formula & case & method & shortest Ru–Ru bond [Å] & largest bond length d(Ru–Ru) [Å] & Ru–N bond length to the adsorbate [Å] \\
\hline
bare Ru(0001) & surface Ru atom (bonded to 9 Ru, and to N of the adsorbate; 0.1 Å above the adsorbate-free surface's top heavy atom) beside intact adsorbed HNEtMe, coverage 0.99 per nm² & r2SCAN+rVV10 & 2.62 & 2.73 & 2.24 \\